BaPdCuSn2 [P4/nmm, tetragonal]; r2SCAN; minimum copper–tin bond distance d_min 2.67 Å; minimum palladium–tin bond distance d_min 2.73 Å; minimum barium–copper bond distance d_min 3.54 Å
NaLiPb2Br6 [R3]; r2SCAN+rVV10 shifted to the HSE06 gap; direct absorption onset at α = 1 μm⁻¹ 4.19 eV; theoretical E_onset − Eg 0.15 eV; direct absorption onset at α = 10 μm⁻¹ 4.31 eV; coefficient of direct absorption for 589 nm light 0.00 per μm; ideal solar cell efficiency for a 0.5 μm thick absorber with direct absorption only 0.0 %